Simulation summary

Calculations on Ti(HI)(NH)* dissociation into Ti(NH)* and HI* on the N/Ti-terminated TiN(100) surface with rev-vdW-DF2 yield a dTS(Ti-I), breaking bond of 3.46 angstrom, a ν‡ (magnitude of the imaginary frequency, fixed slab) of 31 cm^-1, a transition-state net Bader charge of the adsorbate of -0.09 e and a change in forward activation energy on including zero-point energy of 0.00 eV.

Calculations on the reaction Al(CH3)2* + TiI4* → Al(CH3)2I* + TiI3* on the Al-terminated Al3Ti(110) surface with rev-vdW-DF2 (remark: the saddle is only one stage's, and another may be higher; DFT didn't follow the whole path; further bonds break past the saddle) yield a dTS(Ti-I), breaking bond of 3.83 angstrom, a forming Al-I bond distance at the TS of 2.93 angstrom, a ν‡ (magnitude of the imaginary frequency, fixed slab) of 31 cm^-1, a transition-state net Bader charge of the adsorbate of -1.39 e and a change in forward activation energy on including zero-point energy of 0.00 eV.